Simulation summary

otherwise Cl-covered Si(001)-2×1, reaction Si3H8(g) → Si3H7* + H* (dissociative adsorption) at the two atoms of one dimer (bare Si and bare Si), 2.36 nm² cell by HSE06-D3(BJ)//r2SCAN+rVV10 (remark: not checked against measurements) -> ΔE_ads of the pre-reaction complex (negative when bound) -0.90 eV, reaction energy ΔE (separated reactants → product) -2.66 eV
α-cristobalite SiO2(101) with 4.9 single silanols per nm², reaction O-P(NMe2)2* + H2O → O-P(NMe2)(OH)* + HNMe2 (co-reactant's ligand exchange; following O-H* + P(NMe2)3 → O-P(NMe2)2* + HNMe2; the grafted P is bonded to one O of the surface), 1.63 nm² cell by HSE06-D3(BJ)//r2SCAN+rVV10 (remark: not checked against measurements) -> ΔE_ads of the pre-reaction complex (negative when bound) -0.77 eV, energy of the separated products relative to the separated reactants -0.03 eV, net energy change for adsorption plus surface reaction, starting from separated reactants and excluding product desorption -0.79 eV, E_des of the gas-phase product 0.77 eV
β-Si3N4(0001) with 6.0 NH2 and 6.0 NH per nm², etch step (*N)TiF3 + HCl(g) → *NH + TiClF3(g) (HCl breaking the last Ti-N back bond; once the site has reacted with 2 HF; Ti in place of the reacting Si atom; the site also has a dative bond to *NH; the site also has a dative bond to *NH2), 1.50 nm² cell by r2SCAN+rVV10 (remark: not checked against measurements; a proton is already shared or passed in the adsorbed state; the reference surface relaxed to a lower form) -> ΔE_ads prior to reaction (< 0 when bound) -1.22 eV
hydrogen-passivated Ge(100)-2×1 surface with one hydrogen atom on each dimer atom, etch step (*Ge)2(*GeH)Ge• + CH3F(g) → (*Ge)2(*GeH)GeF + CH3(g) (the dangling bond taking F from CH3F), 1.28 nm² surface cell by r2SCAN+rVV10 (remark: not checked against measurements) -> ΔE_ads prior to reaction (< 0 when bound) -0.23 eV, energy of the separated products relative to the separated reactants -0.08 eV, energy of reaction from infinitely separated reactants to surface-bound products prior to desorption -0.24 eV, desorption energy E_des of the volatile product 0.16 eV